DFT results

According to r2SCAN, KF$_{2}$ (space group #139) has a theoretical band gap E$_{g}$ of 2.16 eV. According to HSEsol, Cs$_{4}$Sb$_{2}$I$_{3}$Cl$_{9}$ (space group #99) has a ΔH$_{f}$ of -1.35 eV atom⁻¹.